DFT results

GGA-PBEsol gives a neutral Ga-on-Au antisite defect (5-fold site) in Ba₂Au₃InGa₄ (P-4m2) (30-atom cell, from the pure elements) a defect formation energy of 0.31 eV. r2SCAN-L gives S substituting for N in CaLa₂SnN (P2/m) (1 in 6) a density of states within about 0.4 eV of the Fermi level of 0.573 states/eV per atom. r²SCAN predicts that MgZn2S2Te (Imm2) has a lattice constant a of 4.033 Å, a lattice constant b of 4.084 Å and a lattice constant c of 17.15 Å. r²SCAN gives a neutral Zn vacancy (site 2 of 2) in Ti12AgZn3 (P4/mmm) (32-atom cell) a mean outward shift of the defect site's first shell of neighbours of -0.013 Å and a largest shift of a host atom of 0.047 Å.